Crystal, Symmetry, System, Theory, Remark, ⁹³Nb quadrupolar coupling constant (CQ) [MHz]
m-HfO2, -, "Hf-site Nb (Nb_Hf), charge -1, spin 1, about C1 symmetry, nucleus: Nb with 7 O at 2.11 to 2.28 Å, part of the defect and with the most spin", PBEsol on HSE06 geometries, not checked against measurements, 41.1
diamond cubic Si, "Fd-3m, #227", "interstitial Nb (Nb_i), charge +2, spin 3/2, about Td symmetry, nucleus: Nb with 10 Si at 2.49 to 2.79 Å, part of the defect and with the most spin", r2SCAN on HSE06 geometries, not checked against measurements; sensitive to the k-mesh, 0.00